DFT results

r2SCAN on r2SCAN+rVV10 geometries predicts that a surface Si atom (bonded to 4 Ti and Si, and to C of the adsorbate; level with the adsorbate-free surface's top heavy atom) beside intact adsorbed CF on pristine (001) facet of C54-type TiSi2 (at a coverage of 0.64/nm²) (remark: the thin slab distorts; the surface is metastable, as it has a lower form; at best metastable, as a reacted form is lower) has an initial-state Bader charge of Si (no core hole) of 0.29 e and a Bader charge of Si with the core hole (hole charge included) of -0.33 e. r2SCAN on r2SCAN+rVV10 geometries predicts that a surface Si atom (bonded to 4 Ni and Si, and to Al of the adsorbate; 0.2 Å above the adsorbate-free surface's top heavy atom) beside intact adsorbed AlMeCl2 on clean NiSi(010) (Pnma setting, b the shortest axis) (at a coverage of 0.89/nm²) (remark: the thin slab distorts; the surface is metastable, as it has a lower form; at best metastable, as a reacted form is lower) has an initial-state Bader charge of Si (no core hole) of -0.30 e and a Bader charge of Si with the core hole (hole charge included) of -0.94 e. DFT-r2SCAN predicts that a defect pair of O at an interstitial site and a Cl atom occupying a C lattice site (O_{i}–Cl_{C}) in 4H-SiC (space group P63mc) (4H polytype, charge -1, on the C site with 4 Si at 1.89 Å, atom: Si with 3 C at 1.86 Å, 1 Cl at 2.31 Å and 2 Si at 2.45 to 2.46 Å, 2.3 Å from the defect) has a ground-state partial charge on silicon from Bader analysis of 2.05 e and a shift in the QTAIM atomic charge of Si from its value in the defect-free crystal of -0.68 e.